Simulation summary

N<sub>i</sub> in corundum (Al<sub>2</sub>O<sub>3</sub>) was studied in HSE06 (remark: the guest may have taken a host atom's site), where its distance from the N atom to its nearest neighbour, Al (charge -3) equals 1.84 Å. N<sub>O</sub> in Al<sub>5</sub>Y<sub>3</sub>O<sub>12</sub> garnet was studied in HSE06, where its distance from the N atom to its nearest neighbour, Al (charge 0) equals 1.84 Å and its displacement of the N atom from the lattice site (charge 0) equals 0.09 Å. N on Sb's site in AlSb (F-43m) was studied in r²SCAN+rVV10, where its distance from the N atom to its nearest neighbour, Al (charge -2) equals 2.00 Å and its displacement of the N atom from the lattice site (charge -2) equals 0.05 Å.